Task: estimate the DFT-r2SCAN result for the (10-1) surface of Sr2YbSbO6 (space group P21/c) (O termination above O and O, from the bulk band edges).
Answer: CBM depth below vacuum 4.84 eV